monoclinic AgAu3Hg4I4Te4 (space group Pm, monoclinic) by r2SCAN0 (remark: doubtful: it includes the strain energy of another functional's geometry) → E_mix (ref. AgHgTeI and AuHgTeI, both Pmma) -10.61 meV atom⁻¹
orthorhombic AgAuHg2I2Te2 (space group Pmc21, orthorhombic) by PBEsol (remark: doubtful: the cell and its end members may not have kept one structure) → E_mix (ref. AgHgTeI and AuHgTeI, both Pmma) -9.129 meV atom⁻¹